| Compound | System | Functional | Remark | Vacuum level difference between the polar faces (positive minus negative) [eV] |
|---|---|---|---|---|
| a free-standing (101) film of 6 cation layers cut from polar orthorhombic (Pca21) ZrO2 | polar axis c, 1×2 cell, with 1 × (O²⁻ added on the positive face and O²⁻ taken off on the negative face) per 74 Å² cell | r2SCAN+rVV10 | not checked against measurements | 0.24 |
| free-standing (001) slab of polar orthorhombic (Pca21) HfO2 with 6 cation layers | 1 HF added per 26 Å² cell on each of the two surfaces, polar c axis, (+) and (−) faces those of the as-cut slab | LDA on r2SCAN+rVV10 geometries | not checked against measurements; the film left that phase as it relaxed, and what it became depends on the search; sensitive to the arrangement of H | -0.23 |
| free-standing (011) slab of polar orthorhombic (Pca21) Hf0.5Zr0.5O2 with 4 cation layers | polar axis along c, alternating Hf and Zr planes, 3 H2O adsorbed on each surface and 1 H⁺ transferred from the positive to the negative surface per 37 Å² cell | r2SCAN on r2SCAN+rVV10 geometries | not checked against measurements; some molecules are loosely bound and turn easily; sensitive to the arrangement of H | 0.26 |
| (0001)-cut slab of B4 (wurtzite, P63mc) ZnO with 10 cationic layers and vacuum on both sides | 2×2 supercell, 2 OH⁻ adsorbed on the positive surface and as many H⁺ on the negative surface per 36 Å² cell | r2SCAN on r2SCAN+rVV10 geometries | not checked against measurements; sensitive to the arrangement of H | -0.06 |
| (0001)-cut slab of B4 (wurtzite, P63mc) GaN with 6 cationic layers and vacuum on both sides | (2×2) cell, Cl⁻(ads) on the + face, H⁺(ads) on the − face, 2 of each per 35 Å² | LDA on r2SCAN+rVV10 geometries | not checked against measurements; unsure, as the film's gap is nearly or fully closed in r2SCAN+rVV10; sensitive to the arrangement of H | -1.01 |